DFT results

| formula | symmetry | case | method | remark | result | experimental value |
|---|---|---|---|---|---|---|
| CuIn2Se3Cl | P1 | neutral In vacancy (V_In) (site 2 of 2), supercell size: 35 atoms | RS-DDH | doubtful | theoretical largest energy gap near the Fermi level 1.221 eV | - |
| Sc4FeCo3 | I4/mmm | Ga atom occupying a Co lattice site (Ga_Co) (site 1 of 2), 1/12 substitution | DFT (PBEsol) | - | electronic density of states near the Fermi level (within about 0.4 eV) 0.722 states/eV per atom | - |
| BaAsF (010) surface | C2/m | 4.5-Å-thick slab | DFT (PBEsol) | doubtful | electronic density of states near the Fermi level (within about 0.2 eV) 0.345 states/eV per atom | - |
| Ag2SnS2Se | Cmc21 | (100) surface, 6.1 Å film | PET-MAD-S 1.6 (machine-learned potential) | - | surface energy γ 0.19 J/m^2 | - |
| RuZn4 | I4/m | Al atom occupying a Zn lattice site (Al_Zn), 1/20 substitution | HSE06 hybrid DFT | - | substitution energy -0.68 eV | - |
| NaSe | P63/mmc | - | SevenNet-0 (machine-learned potential) | - | elastic modulus C44 7.53 GPa; VRH Poisson's ratio 0.331; longitudinal sound velocity v_l (polycrystalline) 3.067 km/s; isotropic aggregate V_S 1.542 km/s; Θ_D (elastic) 173.6 K | - |
| Cs2InCl5 | I4mm | neutral Cl vacancy (V_Cl) (1-fold site), supercell size: 32 atoms | r2SCAN meta-GGA | - | total spin moment per cell 0.999 μ_B; maximum local spin moment 0.331 μ_B | - |
| HfZrTi2Al3 | Amm2 | - | PBEsol+DMFT | - | maximum long-time d-shell magnetic moment in the paramagnetic phase 0.198 μ_B; maximum equal-time d-shell moment 1.639 μ_B; m*/m_band 1.149 | - |
| Sc2O3 | R-3c | - | HSE06 hybrid DFT | - | theoretical band gap 6.02 eV | Sc2O3 (bixbyite, Ia-3): band gap = 6.3 eV |
| GeSi7 | Pmn21 | P substituting for Ge, 1 in 4 | PET-OMat-S (machine-learned potential) | - | substitution energy 0.07 eV | - |
| Ag3PSe4 | Pmn21 | - | r2SCAN meta-GGA | - | ΔH_f -0.16 eV atom⁻¹ | - |
| Ca5VO6 | C2/m | neutral Ca vacancy (Vac_Ca) (site 1 of 3), relative to the pure elements, supercell of 36 atoms | DFT (PBEsol) | not the ground state | E_form 2.28 eV | - |